Compound & Space group & System & Method & Remark & Result \\
\hline
gas-phase dissociative ionization e⁻ + Sc(NH2)(OEt)2 → Sc(NH2)(OEt)⁺ + OEt + 2 e⁻ & - & - & ωB97M-V//ωB97X-D3(BJ) & not checked against measurements; a structure keeps a stray imaginary mode & 0 K thermochemical threshold energy 10.58 eV \\
amorphous ternary oxide containing indium and zinc in a mole ratio of 1 to 2 & - & In atom (neighbours O at 2.07, 2.16, 2.18, 2.21, 2.44 and 2.47 Å; nearest metal Zn at 3.05 Å), quenched structure 3, no defects & HSE06 ΔSCF on r2SCAN geometries & not checked against measurements; a learned potential made the glass & XPS chemical shift ΔE$_b$ of the In 3d level relative to its mean in the defect-free film 0.08 eV \\
isolated Ag adatom on monolayer WSe$_2$ under 1.5% biaxial tensile strain & - & - & r2SCAN+rVV10 & - & shortest adatom–Se bond length at the global-minimum site 2.87 Å; elevation above the unadsorbed surface's outermost atom at the energetically lowest site 2.14 Å; Bader charge at the lowest-energy site 0.13 e; magnitude of the adatom's Hirshfeld magnetic moment (spin only) at the lowest-energy site 0.53 μB \\
gallium vacancy in the vicinity of the interface between a pseudomorphic Al$_{0.5}$Ga$_{0.5}$N layer and GaN(0001) & - & 6.2 Å into the GaN from interface 1 (Ga-face (0001) GaN against Al$_{0.5}$Ga$_{0.5}$N), site bonded to 4 N & HISS & one site in one model; shallow levels aren't counted; the defect moves or rebonds away from this site; a broken-symmetry spin state & equilibrium charge state with E$_F$ = E$_{VBM}$ of GaN 4 e; most stable defect charge when the Fermi energy is at the bottom of the GaN conduction band -3 e \\
Hf(OEt)4 adsorbed on hydroxylated anatase TiO2(001), with 4.7 terminal OH per nm² & - & not dissociated, surface concentration 0.39E14 cm-2 & ωB97M-V//r2SCAN+rVV10 & not checked against measurements; the real surface's reconstruction is left out; counts from the monomer, though the vapour can be largely dimers & adsorption energy (negative if bound) -3.12 eV \\
tungstenite (WS$_2$) & No. 194 & S-site C, 2H polytype, at the measured lattice, charge -2, C3v symmetry, local vibrational mode: the 2nd highest of 3 & DFT (r2SCAN) & - & mode frequency (harmonic) 621 cm⁻¹; harmonic frequency with ¹³C substituted for ¹²C at the defect C atom 599 cm⁻¹ \\
hydroxyl-terminated monoclinic HfO$_2$ ($\bar{1}$11) (terminal OH: 2.3 nm⁻², bridging OH: 2.3 nm⁻², H$_2$O: 2.3 nm⁻²) & - & Sn atom (in C6H18N3Sn; bonded to 3 N, and to 3 O of the surface) of the adsorbed product of the step O-H* + Sn(NMe2)4 → O-Sn(NMe2)3* + HNMe2, adsorption density 0.76 nm⁻² & r2SCAN ΔSCF on r2SCAN+rVV10 geometries & its lab check passed, but had no case like this; its calibration, in a metal, may not carry over; the product may have lower forms & Sn 3d5/2 binding energy (referenced to the vacuum level of the adsorbate-free surface, calibrated to one measured line) 491.08 eV \\
the third transition state in the aqueous cleavage of the Ge-Si bond of GeH2F-SiH3 (a cluster model of SiGe) by HF2⁻ & - & 3 further explicit waters, etchant at 1 mol/L, associative path; at this point: Ge-F forms and 2 H transfers & B3LYP-D4/C-PCM & - & Ge–Si(leaving group) distance 3.753 Å; magnitude of the imaginary frequency ν‡ 38 cm⁻¹; length of the partially formed Ge-F bond 2.579 Å; angle between the forming bond and the leaving-group bond 90 deg \\
atomic N adsorbed on GaN(0001), with three F for every four top Ga atoms & - & coverage 0.95 per nm² & RPBE-D3//r2SCAN+rVV10 & not checked against measurements; the slab has an unscreened polarization field; a bond of the surface opens & adsorption energy (negative if bound) -1.96 eV; adsorption energy E$_{ads}$, with ½ E(N$_2$) as the adsorbate reference 3.10 eV \\
amorphous InGaZnO$_4$ with 6.9 OH/nm² & - & band of the rock of CH3 bonded to C (mixed with the twist of CH2 bonded to C and Zn; the lower in wavenumber of 2 such; 2 modes per cell) at the reacting site before the step O-H* + O-ZnEt* → (O)2Zn* + C2H6 (earlier: ZnEt2 binds at O-H and loses Et as C2H6), supercell cross-section 1.2 nm² & r2SCAN+rVV10 & such values missed their lab check in r2SCAN+rVV10; one small patch, and a learned potential made the glass & harmonic wave number of the lowest-energy mode in the band 944 cm⁻¹; max. harmonic freq. in the band 963 cm⁻¹ \\
a Si dangling bond (backed by two Si and one O) near the interface of Al2O3 on Si(001) & - & 0.6 Å into the Si from interface 2, the lower (001) face of Si against Al2O3, total charge 0, reaction: Si-H + H2O → Si-OH + H2 & r2SCAN + harmonic transition-state theory & one path at one site in one model; only H's modes are counted; no tunnelling; not checked against measurements & forward H/D kinetic isotope effect at 125 °C 2.9; forward H/D kinetic isotope effect at 400 °C 1.9; reverse-rate isotope ratio, H over D, at T = 125 °C 1.5; reverse-rate isotope ratio, H over D, at T = 400 °C 1.6 \\
dissociative electron attachment to gas-phase WCl$_4$(NH$_2$) producing WCl$_4$⁻ and NH$_2$ & - & - & CCSD(T)//ωB97X-D3(BJ) & not checked against measurements & 0 K thermochemical threshold energy 0.89 eV \\
reactant complex of the gas-phase abstraction Pt(CH3)2(cod) + F → Pt(cyclo[CH2CH2CHCHCH2CHCHCH])(CH3)2 + HF & - & doublet; cod: 1,5-cyclooctadiene & PW6B95-D3(BJ)//ωB97X-D3(BJ) & not checked against measurements & H − H(separated reactants) at 298 K -183.8 kJ/mol \\
Au & Fm-3m & Sn on Au's site at the 1/2⟨110⟩ 60° dislocation, Burgers vector 1/2⟨110⟩, line along ⟨110⟩, glide plane (111), one defect per 8.7 Å of line & DFT (PBEsol) & the same calculation in r2SCAN missed its lab check in other metals & defect–dislocation binding energy, positive for attraction 0.29 eV \\
gas-phase reaction Hf(CH3O)3Cp + Si(OH)3(Si(OH)3) → Hf(Si(OH)3)(CH3O)2Cp + Si(OH)3(OCH3) & - & second reactant: a molecular model of an oxygen vacancy, which is an Si-Si bond; surface modeled: silica & ωB97M-V//ωB97X-D3(BJ) & not checked against measurements & 298 K reaction enthalpy 13.8 kJ/mol; Gibbs free energy of the products relative to the reactants at 100 °C and 1 bar 11.5 kJ/mol; Gibbs free energy of the products relative to the reactants at 200 °C and 1 bar 10.9 kJ/mol; Gibbs free energy of the products relative to the reactants at 300 °C and 1 bar 10.3 kJ/mol; Gibbs free energy of the products relative to the reactants at 400 °C and 1 bar 9.7 kJ/mol \\
IrAl & No. 221 & vacancy-assisted Cr migration, on the Ir sublattice, in a pair with one Ir vacancy & RPBE on r2SCAN geometries & not checked against measurements; an upper bound; activation energies built on it missed their lab check & activation energy for migration in three dimensions 4.40 eV; highest saddle-point energy for solute jumps, relative to the most stable solute–vacancy pair 2.57 eV \\
Sc(Me-amd)Cp2 adsorbed on Al/Sc-terminated Al3Sc(111) precovered with 10.3 Sc per nm² & - & 2.03 nm² cell, Me-amd: N,N'-dimethylacetamidinate & rev-vdW-DF2 & this method missed its lab check on clean surfaces; the program warned about an electronic state; an adsorbate's ring lies on the surface, and has nearly left its metal; an adsorbed state may be short-lived; it may split as it lands & adsorption energy E$_{ads}$ (negative = bound) -4.18 eV \\
α-cristobalite SiO$_2$(101) slab with single (Q3) silanols at a coverage of 4.9 nm⁻² & - & surface O atom (bonded to H and Si, and to Y of the adsorbate; donating an H bond to O; 0.1 Å below the adsorbate-free surface's top heavy atom) beside the adsorbed product of the step O-H* + Y(MeCp)3 → O-Y(MeCp)2* + MeCpH, adsorption density 0.61 nm⁻² & r2SCAN+rVV10 & the product may have lower forms & bonded O–H distance 0.98 Å; bonded O–Si distance 1.67 Å; oxygen–yttrium bond distance to the adsorbate 2.47 Å; H···O hydrogen-bond length (as donor) 2.16 Å \\
nonpolar orthorhombic Pbcn Hf$_{0.5}$Zr$_{0.5}$O$_2$ co-doped with 3.12% La on the cation sublattice and 1.56% H on the anion sublattice & - & fully relaxed Zr$_{16}$Hf$_{15}$LaO$_{63}$H supercell, one special quasi-random structure & HSE06 on r2SCAN+rVV10 geometries & not checked against measurements & calculated band-gap energy (counting any defect levels) 6.0 eV \\
reaction NiCp(NO)* → Ni(cyclo[CCHCHCHCH])(NO)* + H* on Al/Ni-terminated NiAl(110) precovered with 3.0 (Cp) per nm² & - & cell cross-section 1.64 nm^2 & harmonic transition-state theory on r2SCAN+rVV10//rev-vdW-DF2 & the same calculation in rev-vdW-DF2 missed its lab check on clean surfaces' barriers; any barrier to entering the layer is left out; may be too fast, as any rise to the separated fragments isn't counted & log10(s$_r$) at 300 °C, with s$_r$ the reactive sticking coefficient without blocking by the layer -3.3 \\
single HF molecule + free-standing monolayer h-BN with a 4-atom pore (an N and its three first neighbours missing) and 6 rim atoms each terminated by one H & - & - & r2SCAN+rVV10 & - & zero-point energy shift of the penetration transition state relative to the free-gas limit 0.069 eV \\
Si & No. 227 & brittle cleavage along a (100) sheet of Sb solutes occupying Si lattice sites, 1 Sb per 4 primitive in-plane unit cells (planar density 1.69 × 10¹⁴ cm⁻²), electrically neutral cell, fracture plane between layers initially 1.36 Å apart & DFT (r2SCAN) & - & traction at a rigid opening displacement of 2.2 Å 4.58 GPa \\
β-Si$_3$N$_4$(10$\bar{1}$0) with surface densities of 4.5 nm⁻² for NH$_2$ and 4.5 nm⁻² for NH & - & recoil ejection of N from the surface, primary knock-on atom N, 2.70 Å deeper than the outermost atom, 3 N–Si bonds to the slab, directed along the normal toward vacuum, 1.32 nm² cell, 0 K & r2SCAN+rVV10 on r2SCAN geometries & not checked against measurements & energy required to fully detach neutral N without re-optimisation of any atomic positions 11.23 eV \\
amorphous In-Ga-Zn oxide (In:Ga:Zn = 1:4:1) & - & In atom (bonded to 6 O; 3.43 Å from the defect) at interstitial H (charge -1; as H on metal; nearest metals In at 1.9 Å, Ga at 1.9 Å, Zn at 2.6 Å, Ga at 2.8 Å and Zn at 3.1 Å) & LAK on r2SCAN geometries & such values missed their lab check, which had only other elements; a learned potential made the glass; usually not the lowest form at this charge; includes a lasting rearrangement of the glass & nuclear quadrupole interaction constant C_Q(¹¹⁵In) 90 MHz \\